Crystal	Symmetry	Case	Method	Remark	Overall reaction energy per atom removed [eV]
MgF$_2$ in its bulk form	P42/mnm	etch reaction MgF2(s) + HI(g) → MgFI(g) + HF(g)	RPBE//r²SCAN+rVV10	only r2SCAN+rVV10 has a lab check's verdict	2.79
fluorinated wz-ZnO(10$\bar{1}$0), 11.9 F nm⁻²	-	reaction Zn* + 2 F* + CO(g) → Zn vacancy + ZnF2(CO)(g) at a top Zn atom (originally bonded to 4 F and 1 O), 1.34 nm² surface cell	HSE06-D3(BJ)//r²SCAN+rVV10	not checked against measurements; the surface is metastable, as it has a lower form	2.36
(010) YF$_3$ surface	-	reaction Y* + 3 F* + SiI4(g) → Y vacancy + YF2I(g) + SiFI3(g) at a top Y atom (originally bonded to 8 F), 1.66 nm² surface cell	rev-vdW-DF2//r²SCAN+rVV10	r2SCAN+rVV10 missed its lab check on which materials etch	5.22
bare β-Ga2O3(010)	-	reaction Ga* + 3 Hacnac(g) → Ga vacancy holding 3 H + Ga(acnac)3(g) (acnac = 4-iminopent-2-en-2-olate) at a top Ga atom (originally bonded to 3 O), 1.37 nm² cell	r²SCAN+rVV10	this method missed its lab check on which materials etch; the surface is metastable, as it has a lower form	-3.58
LaF3(0001)	-	reaction La* + 3 F* + 3 HCOOH(g) → La vacancy + La(HCOO)3(g) + 3 HF(g) at a top La atom (originally bonded to 9 F), 1.33 nm² cell	ωB97M-V//r²SCAN+rVV10	r2SCAN+rVV10 missed its lab check on which materials etch	6.18
α-AlF3(01-12) with one added AlF3 unit	-	reaction Al* + 3 F* + 3 SiI4(g) → AlI3(g) + 3 SiFI3(g) at the added Al atom (originally bonded to 5 F), 1.92 nm² cell	r²SCAN+rVV10	this method missed its lab check on which materials etch	2.75
rutile-structured SnO$_2$(110) after surface fluorination to 9.3 F/nm²	-	reaction Sn* + 4 F* + 4 CH4(g) → Sn vacancy + Sn(CH3)4(g) + 4 HF(g) at a top Sn atom (originally bonded to 5 O and 1 F), 1.29 nm² surface cell	RPBE//r²SCAN+rVV10	r2SCAN+rVV10 missed its lab check on which materials etch; sensitive to the slab's thickness; the last uptake includes an O atom's return to its site	5.83
adsorbate-free rutile-type TiO$_2$(110)	-	reaction Ti* + 4 Hhfac(g) → Ti vacancy holding 4 H + Ti(hfac)4(g) at a top Ti atom (originally bonded to 5 O), 1.15 nm² surface cell	ωB97M-V//r²SCAN+rVV10	r2SCAN+rVV10 missed its lab check on which materials etch; sensitive to the slab's thickness	-1.77
HfO$_2$($\bar{1}$11) (monoclinic, fluorinated surface, 18.3 F/nm²)	-	reaction Hf* + 4 F* + 2 HCl(g) → Hf vacancy + HfF2Cl2(g) + 2 HF(g) at a top Hf atom (originally bonded to already come out onto the surface, 6.3 Å from its site, and has 6 F), surface: rebuilt, cell area: 1.31 nm²	ωB97M-V//r²SCAN+rVV10	r2SCAN+rVV10 missed its lab check on which materials etch; the surface has many rebuilt forms, and lower ones may exist; the surface is metastable, as it has a lower form	3.31
CoCl$_2$(10$\bar{1}$4) with a single CoCl$_2$ unit added	-	reaction Co* + 2 Cl* + pyridine(g) → CoCl2(py)(g) (py = pyridine) at the added Co atom (originally bonded to 4 Cl), 1.49 nm² surface cell	r²SCAN+rVV10	not checked against measurements	-0.01
In$_2$O$_3$ in its bulk form	Ia-3	etch reaction 1/2 In2O3(s) + 3 HCl(g) + CH3CN(g) → InCl3(CH3CN)(g) + 1.5 H2O(g)	RPBE//r²SCAN+rVV10	only r2SCAN+rVV10 has a lab check's verdict; the last uptake includes an O atom's return to its site	-1.84
clean a-Al$_2$O$_3$	-	reaction Al* + 3 Hacnac(g) → Al vacancy holding 3 H + Al(acnac)3(g) (acnac = 4-iminopent-2-en-2-olate) at a top Al atom (originally bonded to 3 O), 1.11 nm² surface cell	HSE06-D3(BJ)//r²SCAN+rVV10	r2SCAN+rVV10 missed its lab check on which materials etch; one patch of a glass that a learned potential made	-2.91
bulk ScF3	Pm-3m	etch reaction ScF3(s) + pyridine(g) → ScF3(py)(g) (py = pyridine)	RPBE//r²SCAN+rVV10	only r2SCAN+rVV10 has a lab check's verdict	1.23
5-fold site on the GaF$_3$(01$\bar{1}$2) surface	-	reaction Ga* + 3 F* + Zn(C2H5)2(g) → Ga vacancy + GaF2(C2H5)(g) + ZnF(C2H5)(g) at a top Ga atom (originally bonded to 5 F), 2.01 nm² surface cell	RPBE//r²SCAN+rVV10	r2SCAN+rVV10 missed its lab check on which materials etch	1.55
NiCl$_2$ in its bulk form	R-3m	etch reaction NiCl2(s) + Hacac(g) → NiCl(acac)(g) + HCl(g)	HSE06-D3(BJ)//r²SCAN+rVV10	only r2SCAN+rVV10 has a lab check's verdict	2.29
HfO$_2$($\bar{1}$11) (monoclinic, fluorinated surface, 18.3 F/nm²)	-	reaction Hf* + 4 F* + NH3(g) → Hf vacancy + HfF3(NH2)(g) + HF(g) at a top Hf atom (originally bonded to already come out onto the surface, 6.3 Å from its site, and has 6 F), surface: rebuilt, cell area: 1.31 nm²	HSE06-D3(BJ)//r²SCAN+rVV10	r2SCAN+rVV10 missed its lab check on which materials etch; the surface has many rebuilt forms, and lower ones may exist; the surface is metastable, as it has a lower form	3.75
bare NiO(100)	-	reaction Ni* + 2 Hacnac(g) → Ni vacancy holding 2 H + Ni(acnac)2(g) (acnac = 4-iminopent-2-en-2-olate) at a top Ni atom (originally bonded to 5 O), 1.38 nm² cell	HSE06-D3(BJ)//r²SCAN+rVV10	r2SCAN+rVV10 missed its lab check on which materials etch	0.11
(100) HfF$_4$ surface	-	reaction Hf* + 4 F* + 2 CH3SH(g) → Hf vacancy + HfF2(SCH3)2(g) + 2 HF(g) at a top Hf atom (originally bonded to 6 F), 1.52 nm² surface cell	rev-vdW-DF2//r²SCAN+rVV10	r2SCAN+rVV10 missed its lab check on which materials etch	4.53
Co(0001) with a single adatom	-	reaction Co* + Hacac(g) → Co(acac)(g) + 0.5 H2(g) at the added Co atom (originally bonded to 3 Co), 1.31 nm² surface cell	rev-vdW-DF2//r²SCAN+rVV10	not checked against measurements; its electronic state is in doubt	2.08
AgCl(100)	-	reaction Ag* + Cl* + SMe2(g) → Ag vacancy + AgCl(SMe2)(g) at a top Ag atom (originally bonded to 4 Cl), 1.81 nm² cell	rev-vdW-DF2//r²SCAN+rVV10	not checked against measurements; the whole slab distorted, so it may not be the real surface	0.94
amorphous AlOF	-	reaction Al* + 3 F* + 2 Zn(C2H5)2(g) → Al vacancy + AlF(C2H5)2(g) + 2 ZnF(C2H5)(g) at a top Al atom (originally bonded to 4 F and 2 O), in a rebuilt form of the surface, 1.39 nm² cell	RPBE//r²SCAN+rVV10	r2SCAN+rVV10 missed its lab check on which materials etch; one site of one small amorphous model	4.27
LiF in its bulk form	Fm-3m	etch reaction LiF(s) + PMe3(g) → LiF(PMe3)(g)	rev-vdW-DF2//r²SCAN+rVV10	only r2SCAN+rVV10 has a lab check's verdict	2.06
β-ZrF4(100)	-	reaction Zr* + 4 F* + Htfac(g) → Zr vacancy + ZrF3(tfac)(g) + HF(g) (tfac = trifluoroacetylacetonate) at a top Zr atom (originally bonded to 6 F), 1.54 nm² cell	HSE06-D3(BJ)//r²SCAN+rVV10	r2SCAN+rVV10 missed its lab check on which materials etch	2.97
fluorinated bixbyite Y2O3(111), with 3.1 F per nm²	-	reaction Y* + 3 F* + HCOOH(g) → Y vacancy + YF2(HCOO)(g) + HF(g) at a top Y atom (originally bonded to 3 O and 3 F), 1.94 nm² cell	RPBE//r²SCAN+rVV10	r2SCAN+rVV10 missed its lab check on which materials etch	5.86
Cu(111) with a single adatom	-	reaction Cu* + CH3COOH(g) → Cu(CH3COO)(g) + 0.5 H2(g) at the added Cu atom (originally bonded to 3 Cu), 1.37 nm² surface cell	rev-vdW-DF2//r²SCAN+rVV10	not checked against measurements	1.99